{"formula": "BaGeN2", "sg": "I-42d, No. 122", "xc": "r2SCAN meta-GGA", "cell volume per atom [Å³/atom]": 15.8}